compound	symmetry	case	method	remark	substitution energy [eV]
TiSnS4	Imma	Zr_Sn center, 1/6 substitution	PBE	-	-3.69
AlN	-	Ge_N center, +2.4% (0001) epitaxial strain, dopant fraction 1/24	PBEsol	-	7.59
HgZnSTe	R3m	In substituting for Hg, 1 in 7	MACE-MPA-0 (machine-learned potential)	-	-0.57
cubic double perovskite Ba2MgWO6	-	Sb_Mg center, 1/4 substitution	LDA	doubtful: it includes the strain energy of another functional's geometry	6.63
α-AgGaO2	-	N_O center, 1/14 substitution	LDA	doubtful: it includes the strain energy of another functional's geometry	4.04
wurtzite CdS	-	Ag_Cd center, 1/18 substitution	PBE	-	2.08
HfZr2TiO8	P2	S_O center (site 2 of 4), 1/32 substitution	r2SCAN+D3(BJ)-ATM	doubtful: it includes the strain energy of another functional's geometry	4.36
Y2PtZn	P4/mmm	Al_Zn center, 1/8 substitution	PBE	-	-0.09
Sn3SiGe4	Cm	Bi_Sn center (site 1 of 3), 1/12 substitution	PBE	-	0.53
HfSeTe	P3m1	Sb_Se center, 1/9 substitution	PET-OMat-S (machine-learned potential)	doubtful: it includes the strain energy of another functional's geometry	2.27
HfZrC2	R-3m	Y_Zr center, +1% (0001) biaxial strain ({111} of the parent cubic lattice), 1 out of 8 replaced	LDA	doubtful: it includes the strain energy of another functional's geometry	1.63
TiNbCN	P4/mmm	Pb_Nb center, 1/8 substitution	PBEsol	-	8.25
InBP2	R3m	Si_P center (4-fold site), 1/14 substitution	vdW-DF	doubtful: it includes the strain energy of another functional's geometry	1.47
WCoSi4	P4/mmm	Al_Co center, 1/4 substitution	SevenNet-0 (machine-learned potential)	-	1.85
Al6AsP2Sb3	Cm	Si_As center, 1/4 substitution	PBE	doubtful	1.35
MoAlB	C2/c	Sn_Al center, 1/10 substitution	PBEsol	-	1.76
W2S3Se	P-6m2	Cl_S center (site 3 of 3), 1/18 substitution	PET-OMat-S (machine-learned potential)	doubtful: it includes the strain energy of another functional's geometry	0.79
TiSiC2	P3m1	Nb_Ti center (site 1 of 2), 1/8 substitution	SevenNet-0 (machine-learned potential)	-	0.55
Co2NiSi6	P-3m1	Ga_Si center (next to 4 Co), 1/24 substitution	SevenNet-l3i5 (machine-learned potential)	-	0.55
beta-Si3N4	P63/m	S substituting for N (site 2 of 2), 1 in 16	PBEsol	doubtful: it includes the strain energy of another functional's geometry	5.29
ScAlO3	R32	Zn_Al center, 1/8 substitution	PET-OMat-S (machine-learned potential)	-	4.85
AlVC2	R3m	Pb substituting for Al, 1 in 7	r2SCAN	doubtful: it includes the strain energy of another functional's geometry	3.47
HfZrO4	Pban	Bi_Zr center, 1/4 substitution	MACE-MPA-0 (machine-learned potential)	-	7.43
As2Te3	-	Se_As center (6-fold site) in a sheet, 1/12 substitution	PBE+rVV10L	doubtful: it includes the strain energy of another functional's geometry	0.85
In2Ga4PAs5	Pm	Ti_In center (next to 2 As and 2 P), 1/4 substitution	PBEsol	doubtful: it includes the strain energy of another functional's geometry	0.18
TaMoS3Te	P3m1	V substituting for Ta, 1 in 4	PBEsol	doubtful: it includes the strain energy of another functional's geometry	0.61
lithium niobite (LiNbO2)	-	N_O center, 1/16 substitution	r2SCAN	-	3.24
MnPTe3	-	Ge substituting for P in a sheet, 1 in 6	MACE-MPA-0 (machine-learned potential)	-	-0.57
TiMo3Al2C2	P3m1	B_C center (next to 3 Mo and 3 Ti), 1/8 substitution	PBEsol	-	0.54
Nb6AlSiC4	P-6m2	Zn substituting for Al, 1 in 4	PBE	-	0.44
L10 AuCu	P4/mmm	Ni substituting for Cu, 1 in 16	PBE	-	0.27
BN	-	Zn substituting for B in a sheet, under +1.6% of biaxial strain in its plane, 1 in 16	PBEsol	-	6.50